Simulation summary

Mg2ZnSe2Te [I-4m2] by r2SCAN → softest optical mode frequency at q = 0 (negative if unstable) 53.94 cm-1
Rb4Li2BiSb [Amm2] by HSE06 → ΔE_f -0.5 eV/atom